DFT (PBEsol) gives herzenbergite (SnS) (-2.4% equibiaxial strain in (010)) (remark: doubtful: it relaxed to a cell whose proportions differ from the given one's by over 8%; without LO-TO splitting) a highest-frequency Γ mode without LO–TO splitting of 284 cm-1.
SevenNet-l3i5 (machine-learned potential) predicts that RhNiAl2 [Fm-3m] (remark: without LO-TO splitting) has a highest-frequency Γ mode without LO–TO splitting of 267 cm-1.